When Li2NiO3 (C2/m) is calculated with r²SCAN+U+rVV10, the smallest vertical gap to the next band up among states near the conduction band edge is 0.06 eV, the electron effective mass in the lightest direction is 1.17 m_e, the m*_e along the heaviest axis is 3.62 m_e, the magnitude of the exchange splitting of the conduction band edge is 0.00 eV, the interband spacing to the next-higher band at the electron band edge is 0.42 eV and the minimum splitting between the top two valence bands near the VBM is 0.11 eV.